Simulation summary

Formula & System & Functional & Remark & Result \\
\hline
C_Si near the 4H-SiC(112̄0)/SiO₂ interface & at a depth of 2.0 Å in amorphous SiO₂ from interface 2, with 1 C and 3 O nearest neighbors & hybrid DFT (HSE06) & one site in one model; this method missed its lab check & ε_vert(+1 → 0) − E_VBM of 4H-SiC 1.73 eV; ionic relaxation energy in charge state 0 after a vertical transition from charge state +1 0.58 eV; ε_vert(0 → +1) − E_VBM of 4H-SiC 0.57 eV; ionic relaxation energy in charge state +1 after a vertical transition from charge state 0 0.58 eV; configuration-coordinate difference ΔQ between the +1 and 0 charge states 1.4 amu^½ Å \\
interstitial C atom close to the interface between Al₂O₃ and 4H-SiC(0001) & 0.6 Å from interface 2 on the amorphous Al₂O₃ side, C face (0001̄) of 4H-SiC, q = +2: 1 C + 1 O bonds, q = -4: 1 Al + 1 C + 1 O bonds & hybrid DFT (HSE06) & one site in one model; a metastable level; this method missed its lab check & ε_vert(+2 → +1) − E_VBM of 4H-SiC 2.69 eV; ionic relaxation energy in charge state +1 after a vertical transition from charge state +2 1.90 eV; configuration-coordinate difference ΔQ between the +2 and +1 charge states 2.2 amu^½ Å \\